formula	space group	functional	max. atomic spin moment m$_s$ [μ_B]
Y2FeAlO6	Fm-3m	PBE+U	4.319
Co$_4$VGeO$_8$	P1, No. 1	PBE+U	2.710